First-principles data

| Crystal | System | Functional | Remark | Defect-induced band-edge shift in cation plane 1 (referenced to E_F) [eV] | Defect-induced band-edge shift in cation plane 2 (referenced to E_F) [eV] | Defect-induced band-edge shift in cation plane 3 (referenced to E_F) [eV] | Defect-induced band-edge shift in cation plane 4 (referenced to E_F) [eV] | Defect-induced band-edge shift in cation plane 5 (referenced to E_F) [eV] | Defect-induced band-edge shift in cation plane 6 (referenced to E_F) [eV] |
|---|---|---|---|---|---|---|---|---|---|
| shorted parallel-plate capacitor made of (0001)-oriented WZ Al0.67Sc0.33N and (001)-oriented, iridium-terminated IrAl electrodes | 8 cation planes thick, ordered alloy with zigzag chains of the rarer cation, CsCl-type IrAl strained to fit the film, abrupt single-domain model, polarized from bottom to top, with one N moved from the film's outermost layer into the electrode at the bottom interface, one per 83 Å², neutral cell, planes counted from the interface that the polarization points away from | r²SCAN+rVV10 | not checked against measurements; the electrode is strained by up to 5.7% | -0.07 | -0.06 | -0.06 | -0.07 | -0.09 | -0.10 |
| metal-ferroelectric-metal stack of (111)-oriented Pca2_1 Hf0.5Zr0.5O2 and Pt(111) electrodes at zero bias | 6 cation planes thick, ordered alloy, fcc Pt strained to fit the film, abrupt single-domain model, polarization counted from cubic fluorite, polarized from bottom to top, with one O vacancy just under cation plane 3 from the bottom (by its place in the cubic fluorite), on a site that is fourfold in the bulk, one per 45 Å², neutral cell, planes counted from the interface that the polarization points away from | r²SCAN+rVV10 | not checked against measurements; an electrode reconstructed | -0.37 | -0.41 | -0.36 | -0.30 | -0.07 | -0.03 |
| MFM capacitor at V = 0 (film: Pca21 Hf0.5Zr0.5O2 (001), both electrodes: TiB2 (0001) with Ti termination) | 8 cation planes thick, ordered alloy, AlB2-type TiB2 strained to fit the film, abrupt single-domain model, polarization counted from cubic fluorite, polarized from bottom to top, with one O moved from the film's outermost layer into the electrode at the top interface, one per 79 Å², neutral cell, planes counted from the interface that the polarization points away from | r²SCAN+rVV10 | not checked against measurements | 0.02 | 0.05 | 0.07 | 0.10 | 0.13 | 0.22 |
| a shorted capacitor of wurtzite AlN (0001) between IrAl(110) electrodes | 8 cation planes thick, CsCl-type IrAl strained to fit the film, abrupt single-domain model, polarized from bottom to top, with one N vacancy in the outermost layer at the top interface, one per 83 Å², neutral cell, planes counted from the interface that the polarization points away from | r²SCAN+rVV10 | not checked against measurements; the electrode is strained by up to 5.8% | -0.02 | -0.04 | -0.06 | -0.09 | -0.11 | -0.14 |